Computed values

formula, case, functional, intrinsic atomic orbital charge on Ba [e], intrinsic atomic orbital charge on the L-tartrate ligand [e], mean intrinsic atomic orbital charge per water ligand [e], intrinsic atomic orbital charge on the most positive H [e]
[Ba(C4H4O6)(H2O)6] (solvent: water), "distorted tricapped trigonal prismatic, singlet, ligand bound by 2 alcohol OH and 1 carboxyl O, protonated at coordinated alcohol O ×2; ligand, in any protonation state: L-tartrate", ωB97M-V/SMD//B3LYP-D4 with no outer waters, 1.82, -1.86, 0.01, 0.422